Computed values

titanium-doped Hf0.5Zr0.5O2 in the polar Pca2_1 phase, Ti on 12.5% of cation sites, clamped to the polar phase's (001) plane at +2% biaxial strain, in its own lowest orientation, one quasi-random Hf14Zr14Ti4O64 cell by DFT (PBEsol) (remark: not checked against measurements) => shortest edge of the pseudocubic cell 4.949 Å, middle edge of the pseudocubic cell 5.092 Å, longest edge of the pseudocubic cell 5.330 Å
P21/c monoclinic phase of ZrO2 with Si dopants on 3.12% of cation sites and Ti co-dopants on 3.12%, stress-free, one quasi-random Zr30SiTiO64 cell by DFT-LDA (remark: not checked against measurements) => shortest edge of the pseudocubic cell 5.091 Å, middle edge of the pseudocubic cell 5.142 Å, longest edge of the pseudocubic cell 5.261 Å
cerium-doped HfO2 in the polar Pca2_1 phase, Ce on 12.5% of cation sites, clamped to the polar phase's (111) plane at 0% biaxial strain, in its own lowest orientation, one quasi-random Hf28Ce4O64 cell by r2SCAN meta-GGA (remark: not checked against measurements) => shortest edge of the pseudocubic cell 5.089 Å, middle edge of the pseudocubic cell 5.126 Å, longest edge of the pseudocubic cell 5.285 Å
Ba-doped, O-deficient tetragonal HfO2 (P42/nmc) with Ba on 6.25% of cation sites and compensating vacancies on 3.12% of O sites, clamped to the polar phase's (001) plane at -2% biaxial strain, in its own lowest orientation, one quasi-random Hf30Ba2O62 cell by DFT (PBEsol) (remark: not checked against measurements; the tetragonal cell is distorted, and is tetragonal only on average) => shortest edge of the pseudocubic cell 4.916 Å, middle edge of the pseudocubic cell 5.168 Å, longest edge of the pseudocubic cell 5.233 Å
magnesium-doped tetragonal HfO2 (P42/nmc), 3.12% of cation sites, with O vacancies on 1.56% (compensating) plus 1.56% (uncompensated) of O sites, stress-free, one quasi-random Hf31MgO62 cell by r2SCAN meta-GGA (remark: not checked against measurements; the tetragonal cell is distorted, and is tetragonal only on average) => shortest edge of the pseudocubic cell 5.060 Å, middle edge of the pseudocubic cell 5.090 Å, longest edge of the pseudocubic cell 5.173 Å
polar orthorhombic (Pca21) ZrO2, clamped to the polar phase's (011) plane at -2% biaxial strain, in its own lowest orientation by r2SCAN meta-GGA (remark: not checked against measurements) => shortest edge of the pseudocubic cell 5.077 Å, middle edge of the pseudocubic cell 5.087 Å, longest edge of the pseudocubic cell 5.180 Å
antipolar orthorhombic (Pbca) ZrO2 with Ti on 12.5% of the cation sites, clamped to the polar phase's (001) plane at +2% biaxial strain, in its own lowest orientation, one quasi-random Zr28Ti4O64 cell by DFT (PBEsol) (remark: not checked against measurements) => shortest edge of the pseudocubic cell 4.896 Å, middle edge of the pseudocubic cell 5.107 Å, longest edge of the pseudocubic cell 5.346 Å
Gd-doped, O-deficient tetragonal HfO2 (P42/nmc) with Gd on 12.5% of cation sites and compensating vacancies on 3.12% of O sites, clamped to the polar phase's (111) plane at 0% biaxial strain, in its own lowest orientation, one quasi-random Hf28Gd4O62 cell by DFT-LDA (remark: not checked against measurements; the tetragonal cell is distorted, and is tetragonal only on average) => shortest edge of the pseudocubic cell 5.075 Å, middle edge of the pseudocubic cell 5.077 Å, longest edge of the pseudocubic cell 5.084 Å